DFT results

compound & system & theory & remark & transition-state energy (relative to the separated reactants) [eV] & activation barrier (from the adsorbed state) [eV] & shift of the transition-state energy by the inhibitor (inhibited less uninhibited surface, each at its best site) [eV] \\
\hline
methylated a-SiO$_2$ representing SiOCH, with surface densities of 2.8 nm⁻² for Si-CH$_3$ and 1.4 nm⁻² for OH & reaction O-H* + CoCp2 → O-Co(C5H5)* + CpH (CoCp2 = bis(cyclopentadienyl)cobalt) at a full inhibitor layer of acetic acid (bound by AcOH + OH* → C2H3O2* + H2O; 0.7 per nm²), 1.45 nm² cell & optB88-vdW//r2SCAN+rVV10 & not checked against measurements; from a constrained structure, not a true saddle; one patch of a glass that a learned potential made; the slab may have a lower form; the true top may be higher & 0.83 & 1.58 & 0.54 \\